Simulation summary

the reaction CH2C(C)CC(CH)CH2* → CH2C(C)CC(CH)CH* + H* on Ru(10-15) / rev-vdW-DF2 (remark: not checked against measurements) / ΔEr (each adsorbed species calculated separately): 0.44 eV